At the r²SCAN+rVV10 level, the reaction Zn* + 2 HCOOH(g) → Zn vacancy holding 2 H + Zn(HCOO)2(g) at a top Zn atom (originally bonded to 3 O) on clean (10-10)-oriented slab of wurtzite ZnO (in-plane supercell area: 1.34 nm2) (remark: this method missed its lab check on which materials etch) shows an overall reaction energy per atom removed of -0.32 eV. According to HSE06-D3(BJ)//r²SCAN+rVV10, the reaction Al* + 3 F* + 2 PMe3(g) → Al vacancy + AlF3(PMe3)2(g) at a top Al atom (originally bonded to 4 F and 2 O) on amorphous-phase AlOF (restructured surface, 1.39 nm² supercell) (remark: not checked against measurements; one site of one small amorphous model) has an overall reaction energy per atom removed of 2.98 eV. According to rev-vdW-DF2//r²SCAN+rVV10, the reaction Sn* + 4 F* + Si(CH3)3(OCH3)(g) → Sn vacancy + SnF3(OCH3)(g) + SiF(CH3)3(g) at a top Sn atom (originally bonded to 5 O and 1 F) on rutile-structured SnO2(110) after surface fluorination to 9.3 F/nm² (in-plane supercell area: 1.29 nm2) (remark: r2SCAN+rVV10 missed its lab check on which materials etch; its electronic state is in doubt; sensitive to the slab's thickness) has an overall reaction energy per atom removed of 4.37 eV. According to rev-vdW-DF2//r²SCAN+rVV10, the reaction Hf* + 4 F* + 2 PMe3(g) → Hf vacancy + HfF4(PMe3)2(g) at a top Hf atom (originally bonded to already come out onto the surface, 6.3 Å from its site, and has 6 F) on fluorinated (-111) facet of m-HfO2 carrying 18.3 F per square nanometre (restructured surface, 1.31 nm² supercell) (remark: not checked against measurements; the surface has many rebuilt forms, and lower ones may exist; the surface is metastable, as it has a lower form) has an overall reaction energy per atom removed of 0.74 eV. According to rev-vdW-DF2//r²SCAN+rVV10, the etch reaction AlF3(s) + 2 H2(g) → AlH2F(g) + 2 HF(g) of bulk solid phase of AlF3 (R-3c) (remark: only r2SCAN+rVV10 has a lab check's verdict) has an overall reaction energy per atom removed of 6.12 eV. At the ωB97M-V//r²SCAN+rVV10 level, the etch reaction MgF2(s) + NH3(g) → MgF2(NH3)(g) of bulk solid phase of MgF2 (P42/mnm) (remark: only r2SCAN+rVV10 has a lab check's verdict) shows an overall reaction energy per atom removed of 2.95 eV. According to HSE06-D3(BJ)//r²SCAN+rVV10, the reaction Y* + 3 F* + 2 Sn(acac)2(g) → Y vacancy + YF(acac)2(g) + 2 SnF(acac)(g) at a top Y atom (originally bonded to 8 F) on (010) facet of YF3 (in-plane supercell area: 1.66 nm2) (remark: r2SCAN+rVV10 missed its lab check on which materials etch) has an overall reaction energy per atom removed of 4.25 eV. According to RPBE//r²SCAN+rVV10, the etch reaction NiCl2(s) + Hdmae(g) → NiCl(dmae)(g) + HCl(g) (dmae = 2-dimethylaminoethoxide) of bulk NiCl2 (R-3m) (remark: only r2SCAN+rVV10 has a lab check's verdict) has an overall reaction energy per atom removed of 0.90 eV. According to RPBE//r²SCAN+rVV10, the reaction Cu* + 2 Cl* + NMe3(g) → Cu vacancy + CuCl2(NMe3)(g) at a top Cu atom (originally bonded to 4 Cl) on CuCl2(001) (1.67 nm² cell) (remark: not checked against measurements; a lower magnetic state may exist; its electronic state is in doubt) has an overall reaction energy per atom removed of 0.43 eV. At the RPBE//r²SCAN+rVV10 level, the reaction Sc* + 3 F* + CH3OH(g) → Sc vacancy + ScF2(OCH3)(g) + HF(g) at a top Sc atom (originally bonded to 5 F) on ScF3(100) at its fivefold site (1.62 nm² cell) (remark: r2SCAN+rVV10 missed its lab check on which materials etch; the vacancy's form may be peculiar to r2SCAN+rVV10) shows an overall reaction energy per atom removed of 5.16 eV. At the r²SCAN+rVV10 level, the reaction Hf* + 4 F* + 2 HNMe2(g) → Hf vacancy + HfF2(NMe2)2(g) + 2 HF(g) at a top Hf atom (originally bonded to 6 F) on (100) facet of HfF4 (in-plane supercell area: 1.52 nm2) (remark: this method missed its lab check on which materials etch) shows an overall reaction energy per atom removed of 5.90 eV. At the RPBE//r²SCAN+rVV10 level, the etch reaction LaF3(s) + 3 C2H6(g) → La(C2H5)3(g) + 3 HF(g) of bulk solid phase of LaF3 (P-3c1) (remark: only r2SCAN+rVV10 has a lab check's verdict) shows an overall reaction energy per atom removed of 10.85 eV.